Calculated properties

r²SCAN predicts that Y2HfCo2 (Immm) has a plasma frequency of 2.70 eV, an rms electron group velocity at EF of 2.69 ×10⁵ m/s, a ρ0 × λ of 19.5 ×10⁻¹⁶ Ω m², a smallest principal plasma frequency of 1.70 eV, a plasma frequency along the direction where it is highest of 3.11 eV and a ρλ product along the best axis of 14.9 ×10⁻¹⁶ Ω m².
r²SCAN gives PtPb4 (P4/nbm) a plasma frequency of 4.73 eV, an rms electron group velocity at EF of 6.79 ×10⁵ m/s, a ρ0 × λ of 16.4 ×10⁻¹⁶ Ω m², a smallest principal plasma frequency of 4.62 eV, a plasma frequency along the direction where it is highest of 4.94 eV and a ρλ product along the best axis of 15.1 ×10⁻¹⁶ Ω m².
r²SCAN predicts that Zr2NbGa (P4/mmm) has a plasma frequency of 3.87 eV, an rms electron group velocity at EF of 3.88 ×10⁵ m/s, a ρ0 × λ of 13.7 ×10⁻¹⁶ Ω m², a smallest principal plasma frequency of 3.51 eV, a plasma frequency along the direction where it is highest of 4.51 eV and a ρλ product along the best axis of 10.2 ×10⁻¹⁶ Ω m².
r²SCAN gives RhPtGa4 (I41/amd) a plasma frequency of 6.78 eV, an rms electron group velocity at EF of 8.59 ×10⁵ m/s, a ρ0 × λ of 9.71 ×10⁻¹⁶ Ω m², a smallest principal plasma frequency of 6.77 eV, a plasma frequency along the direction where it is highest of 6.81 eV and a ρλ product along the best axis of 9.57 ×10⁻¹⁶ Ω m².
r²SCAN predicts that Ti2Se3 (R-3c) has a plasma frequency of 0.67 eV, an rms electron group velocity at EF of 1.56 ×10⁵ m/s, a ρ0 × λ of 211 ×10⁻¹⁶ Ω m², a smallest principal plasma frequency of 0.65 eV, a plasma frequency along the direction where it is highest of 0.68 eV and a ρλ product along the best axis of 198 ×10⁻¹⁶ Ω m².
r²SCAN gives CaPtAgAl5 (Imm2) a plasma frequency of 5.21 eV, an rms electron group velocity at EF of 8.77 ×10⁵ m/s, a ρ0 × λ of 16.5 ×10⁻¹⁶ Ω m², a smallest principal plasma frequency of 4.99 eV, a plasma frequency along the direction where it is highest of 5.61 eV and a ρλ product along the best axis of 14.3 ×10⁻¹⁶ Ω m².
r²SCAN gives VFe3Rh4 (Pmma) a plasma frequency of 3.01 eV, an rms electron group velocity at EF of 2.45 ×10⁵ m/s, a ρ0 × λ of 17.1 ×10⁻¹⁶ Ω m², a smallest principal plasma frequency of 2.71 eV, a plasma frequency along the direction where it is highest of 3.25 eV and a ρλ product along the best axis of 16.2 ×10⁻¹⁶ Ω m².
r²SCAN predicts that YMg6Cu6 (Immm) has a plasma frequency of 4.54 eV, an rms electron group velocity at EF of 5.41 ×10⁵ m/s, a ρ0 × λ of 14.2 ×10⁻¹⁶ Ω m², a smallest principal plasma frequency of 3.99 eV, a plasma frequency along the direction where it is highest of 5.04 eV and a ρλ product along the best axis of 11.9 ×10⁻¹⁶ Ω m².
r²SCAN predicts that Sc5Sb2Te2 (Cmce) has a plasma frequency of 1.78 eV, an rms electron group velocity at EF of 1.85 ×10⁵ m/s, a ρ0 × λ of 31.1 ×10⁻¹⁶ Ω m², a smallest principal plasma frequency of 1.69 eV, a plasma frequency along the direction where it is highest of 1.83 eV and a ρλ product along the best axis of 29.9 ×10⁻¹⁶ Ω m².
r²SCAN predicts that Bi2ZrF11 (Ibam) has a plasma frequency of 1.50 eV, an rms electron group velocity at EF of 2.41 ×10⁵ m/s, a ρ0 × λ of 56.0 ×10⁻¹⁶ Ω m², a smallest principal plasma frequency of 0.31 eV, a plasma frequency along the direction where it is highest of 1.87 eV and a ρλ product along the best axis of 34.7 ×10⁻¹⁶ Ω m².
r²SCAN predicts that LaPd4ZnAl2 (R-3m) has a plasma frequency of 4.94 eV, an rms electron group velocity at EF of 6.17 ×10⁵ m/s, a ρ0 × λ of 13.5 ×10⁻¹⁶ Ω m², a smallest principal plasma frequency of 4.02 eV, a plasma frequency along the direction where it is highest of 5.34 eV and a ρλ product along the best axis of 11.7 ×10⁻¹⁶ Ω m².
r²SCAN predicts that LiEu2Fe2N3 (C2/c) has a plasma frequency of 0.65 eV, an rms electron group velocity at EF of 1.28 ×10⁵ m/s, a ρ0 × λ of 164 ×10⁻¹⁶ Ω m², a smallest principal plasma frequency of 0.46 eV, a plasma frequency along the direction where it is highest of 0.79 eV and a ρλ product along the best axis of 129 ×10⁻¹⁶ Ω m².
r²SCAN gives Ni14ZnGa (Amm2) a plasma frequency of 4.91 eV, an rms electron group velocity at EF of 3.13 ×10⁵ m/s, a ρ0 × λ of 8.49 ×10⁻¹⁶ Ω m², a smallest principal plasma frequency of 4.59 eV, a plasma frequency along the direction where it is highest of 5.27 eV and a ρλ product along the best axis of 6.50 ×10⁻¹⁶ Ω m².
r²SCAN gives TiCu2 (I4/mmm) a plasma frequency of 2.88 eV, an rms electron group velocity at EF of 3.70 ×10⁵ m/s, a ρ0 × λ of 22.4 ×10⁻¹⁶ Ω m², a smallest principal plasma frequency of 2.05 eV, a plasma frequency along the direction where it is highest of 3.21 eV and a ρλ product along the best axis of 17.6 ×10⁻¹⁶ Ω m².
r²SCAN gives Ba4PtIn (P21/m) a plasma frequency of 1.94 eV, an rms electron group velocity at EF of 2.63 ×10⁵ m/s, a ρ0 × λ of 36.5 ×10⁻¹⁶ Ω m², a smallest principal plasma frequency of 1.77 eV, a plasma frequency along the direction where it is highest of 2.13 eV and a ρλ product along the best axis of 29.8 ×10⁻¹⁶ Ω m².
r²SCAN+rVV10 predicts that InTeSe3 (P21/m) has a plasma frequency of 1.32 eV, an rms electron group velocity at EF of 4.31 ×10⁵ m/s, a ρ0 × λ of 125 ×10⁻¹⁶ Ω m², a smallest principal plasma frequency of 0.25 eV, a plasma frequency along the direction where it is highest of 2.09 eV and a ρλ product along the best axis of 50.6 ×10⁻¹⁶ Ω m².
r²SCAN predicts that Hf3Mo2Pd (Cmmm) has a plasma frequency of 5.06 eV, an rms electron group velocity at EF of 4.14 ×10⁵ m/s, a ρ0 × λ of 8.80 ×10⁻¹⁶ Ω m², a smallest principal plasma frequency of 4.54 eV, a plasma frequency along the direction where it is highest of 5.96 eV and a ρλ product along the best axis of 6.43 ×10⁻¹⁶ Ω m².
r²SCAN predicts that NbV2 (P63/mmc) has a plasma frequency of 2.42 eV, an rms electron group velocity at EF of 1.98 ×10⁵ m/s, a ρ0 × λ of 18.8 ×10⁻¹⁶ Ω m², a smallest principal plasma frequency of 2.41 eV, a plasma frequency along the direction where it is highest of 2.44 eV and a ρλ product along the best axis of 18.4 ×10⁻¹⁶ Ω m².
r²SCAN predicts that Cu3Rh3S8 (R-3m) has a plasma frequency of 1.61 eV, an rms electron group velocity at EF of 1.30 ×10⁵ m/s, a ρ0 × λ of 28.1 ×10⁻¹⁶ Ω m², a smallest principal plasma frequency of 1.21 eV, a plasma frequency along the direction where it is highest of 1.78 eV and a ρλ product along the best axis of 23.4 ×10⁻¹⁶ Ω m².
r²SCAN predicts that In3Sn4Bi (Pmn21) has a plasma frequency of 5.13 eV, an rms electron group velocity at EF of 8.17 ×10⁵ m/s, a ρ0 × λ of 16.3 ×10⁻¹⁶ Ω m², a smallest principal plasma frequency of 4.82 eV, a plasma frequency along the direction where it is highest of 5.63 eV and a ρλ product along the best axis of 13.5 ×10⁻¹⁶ Ω m².
r²SCAN+rVV10 gives AgMgTe2 (Amm2) a plasma frequency of 3.49 eV, an rms electron group velocity at EF of 5.63 ×10⁵ m/s, a ρ0 × λ of 25.5 ×10⁻¹⁶ Ω m², a smallest principal plasma frequency of 1.75 eV, a plasma frequency along the direction where it is highest of 4.41 eV and a ρλ product along the best axis of 17.9 ×10⁻¹⁶ Ω m².
r²SCAN gives Cs3NaPb2F9 (P-3m1) a plasma frequency of 1.21 eV, an rms electron group velocity at EF of 2.21 ×10⁵ m/s, a ρ0 × λ of 75.7 ×10⁻¹⁶ Ω m², a smallest principal plasma frequency of 0.30 eV, a plasma frequency along the direction where it is highest of 1.46 eV and a ρλ product along the best axis of 51.6 ×10⁻¹⁶ Ω m².
r²SCAN+U predicts that CuCr4O12 (C2) has a plasma frequency of 0.29 eV, an rms electron group velocity at EF of 1.29 ×10⁵ m/s, a ρ0 × λ of 903 ×10⁻¹⁶ Ω m², a smallest principal plasma frequency of 0.15 eV, a plasma frequency along the direction where it is highest of 0.37 eV and a ρλ product along the best axis of 634 ×10⁻¹⁶ Ω m².
r²SCAN gives Sr6MgGa2 (Immm) a plasma frequency of 1.40 eV, an rms electron group velocity at EF of 2.17 ×10⁵ m/s, a ρ0 × λ of 61.7 ×10⁻¹⁶ Ω m², a smallest principal plasma frequency of 1.18 eV, a plasma frequency along the direction where it is highest of 1.62 eV and a ρλ product along the best axis of 56.3 ×10⁻¹⁶ Ω m².
r²SCAN+rVV10 gives La3GdO (Pm-3m) a plasma frequency of 3.10 eV, an rms electron group velocity at EF of 3.71 ×10⁵ m/s and a ρ0 × λ of 20.4 ×10⁻¹⁶ Ω m².
r²SCAN gives ZnZrTe2 (Amm2) a plasma frequency of 1.50 eV, an rms electron group velocity at EF of 4.08 ×10⁵ m/s, a ρ0 × λ of 94.4 ×10⁻¹⁶ Ω m², a smallest principal plasma frequency of 1.25 eV, a plasma frequency along the direction where it is highest of 1.80 eV and a ρλ product along the best axis of 80.5 ×10⁻¹⁶ Ω m².
r²SCAN gives BaCu8Zn4 (I4/mmm) a plasma frequency of 5.36 eV, an rms electron group velocity at EF of 5.88 ×10⁵ m/s, a ρ0 × λ of 11.4 ×10⁻¹⁶ Ω m², a smallest principal plasma frequency of 5.13 eV, a plasma frequency along the direction where it is highest of 5.47 eV and a ρλ product along the best axis of 11.1 ×10⁻¹⁶ Ω m².
r²SCAN predicts that Rb2LaF6 (P-62m) has a plasma frequency of 0.63 eV, an rms electron group velocity at EF of 0.48 ×10⁵ m/s, a ρ0 × λ of 65.4 ×10⁻¹⁶ Ω m², a smallest principal plasma frequency of 0.42 eV, a plasma frequency along the direction where it is highest of 0.91 eV and a ρλ product along the best axis of 34.8 ×10⁻¹⁶ Ω m².
r²SCAN predicts that FePd6Bi (P4/mmm) has a plasma frequency of 2.36 eV, an rms electron group velocity at EF of 3.12 ×10⁵ m/s, a ρ0 × λ of 30.6 ×10⁻¹⁶ Ω m², a smallest principal plasma frequency of 2.11 eV, a plasma frequency along the direction where it is highest of 2.48 eV and a ρλ product along the best axis of 26.8 ×10⁻¹⁶ Ω m².
r²SCAN gives CaSn4 (Imma) a plasma frequency of 5.56 eV, an rms electron group velocity at EF of 8.47 ×10⁵ m/s, a ρ0 × λ of 14.5 ×10⁻¹⁶ Ω m², a smallest principal plasma frequency of 3.83 eV, a plasma frequency along the direction where it is highest of 6.27 eV and a ρλ product along the best axis of 11.9 ×10⁻¹⁶ Ω m².
r²SCAN gives ordered Fe5Ga0.5Al2.5 (I422) a plasma frequency of 2.82 eV, an rms electron group velocity at EF of 2.95 ×10⁵ m/s, a ρ0 × λ of 22.1 ×10⁻¹⁶ Ω m², a smallest principal plasma frequency of 2.54 eV, a plasma frequency along the direction where it is highest of 3.32 eV and a ρλ product along the best axis of 17.9 ×10⁻¹⁶ Ω m².
r²SCAN predicts that MnP2 (Pnnm) has a plasma frequency of 1.39 eV, an rms electron group velocity at EF of 1.74 ×10⁵ m/s, a ρ0 × λ of 51.9 ×10⁻¹⁶ Ω m², a smallest principal plasma frequency of 1.11 eV, a plasma frequency along the direction where it is highest of 1.62 eV and a ρλ product along the best axis of 45.9 ×10⁻¹⁶ Ω m².